Simulation summary

Task: estimate the r2SCAN meta-GGA result for Ho6TlGa2 (Immm).
Answer: formation energy -0.50 eV per atom

Q: What does derived from HSE06, and from the study of doping limits (r2SCAN+rVV10, against HSE06's band edges) give for LiSbS2 (R-3)?
A: The Fermi energy range ΔE_F between the two doping limits is 0.14 eV.

Task: estimate the r2SCAN meta-GGA result for a neutral Cu vacancy (V_Cu) in Li2Cu4S3 (C2/m) (Cu-rich chemical potentials).
Answer: formation enthalpy -0.64 eV

Q: What does r2SCAN meta-GGA give for the ZrCuCd(001) surface (P4/nmm)?
A: The γ_surf is 0.85 J/m².

Task: estimate the HSE06 hybrid DFT result for Rb2Zn3F8 (R-3m).
Answer: theoretical smallest direct band-gap energy E_g,dir 6.54 eV

Q: What does r2SCAN+rVV10 give for the Hf2CuAs(012) surface (P2_1/m)?
A: The work function is 4.03 eV.

Task: estimate the r2SCAN meta-GGA result for ZrTiMo (I4mm).
Answer: formation energy 0.00 eV per atom

Q: What does r2SCAN+rVV10 give for a neutral Cd vacancy in Mg2CdZnSe4 (I-42m)?
A: The ΔM_tot per vacancy is 2 μ_B.

Q: What does the study of doping limits (r2SCAN, against HSE06's band edges) give for BeGeAsP (Cc)?
A: The n-type doping limit (E_CBM − E_F) is 0.10 eV, the p-type Fermi-level pinning energy above the valence-band maximum is -0.30 eV and the lower of the n-type and p-type doping limits is -0.30 eV.

Task: estimate the GW (G0W0 from r2SCAN) result for InAsF6 (R-3) (start: r²SCAN).
Answer: theoretical energy gap 7.24 eV

Task: estimate the HSE06 hybrid DFT result for ferroelectric LiTaO3 (R3c).
Answer: theoretical smallest direct band-gap energy E_g,dir 5.46 eV and theoretical E_gap with SO coupling 5.31 eV
When it is measured, the smallest direct gap is 4.9 eV (298 K) and the band gap is 4.7 eV.

Task: estimate the HSE06 hybrid DFT result for NaCuO (I4/mmm).
Answer: theoretical energy gap 2.69 eV

Q: What does r2SCAN meta-GGA give for LiNdGeO4 (Pbcn) (remark: may include the filling of a band)?
A: The deinsertion voltage for the most easily removed lithium atom is 4.76 V and the binding energy of the most easily removed Li atom is 4.76 eV.

Task: estimate the r2SCAN meta-GGA result for NbW (Cmmm).
Answer: formation energy -0.04 eV per atom

Q: What does r2SCAN+rVV10 give for Cs2UF7 (P2_1/c)?
A: The cell volume per atom is 20.2 Å3/atom.

Task: estimate the r2SCAN+rVV10 result for the AuRhTe4(100) surface (P2/m).
Answer: work function 5.20 eV

Q: What does r2SCAN meta-GGA give for the Hf3GeN(130) surface (Cmcm) (remark: on (130), with the saddle 0.25 eV below the gas)?
A: The DFT-r2SCAN reaction barrier for H2 dissociation starting from the free molecule and clean surface is 0 eV.

Task: estimate the r2SCAN meta-GGA result for TaRhGa (Pnma).
Answer: formation energy -0.48 eV per atom

Q: What does HSE06 hybrid DFT give for Ag2CdSnTe4 (I-4)?
A: The theoretical smallest direct band-gap energy E_g,dir is 0.77 eV and the theoretical E_gap with SO coupling is 0.53 eV.

Q: What does r2SCAN meta-GGA give for melilite-type Ba2FeGe2O7?
A: The elongation of the equilibrium crystal shape is 1, the equilibrium crystal shape (ECS) flatness is 1.082, the fraction of the Wulff shape covered by the predominant {hkl} family is 94 %, the Wulff-averaged surface energy is 0.59 J/m², the formation energy ΔE_f for a 5 nm crystallite is -2.225 eV per atom and the particle sphericity from the Wulff construction is 0.87.

Task: estimate the r2SCAN+rVV10 result for the (001) facet of realgar (tetraarsenic tetrasulfide) (P2_1/c) (remark: perhaps lowered by a distortion).
Answer: γ_surf 0.21 J/m²

Task: estimate the r2SCAN meta-GGA result for Tl2ZrTe3 (P2_1/m).
Answer: formation energy -0.74 eV per atom

Q: What does r2SCAN meta-GGA give for Ba3MoO6 (P2_1/c) (without spin polarization)?
A: The formation energy is -2.82 eV per atom.

Q: What does r2SCAN meta-GGA give for the (001) surface of CaTm2Se4 (P2/m)?
A: The γ_surf is 0.54 J/m².